Simulation summary

K<sub>2</sub>CaCl<sub>4</sub> (C2/m, no. 12), +2% biaxial strain in the (010) plane, other dimensions held by r2SCAN => energy relative to the unstrained cell 3.136 meV/atom, mean in-plane stress, positive in tension 0.818 GPa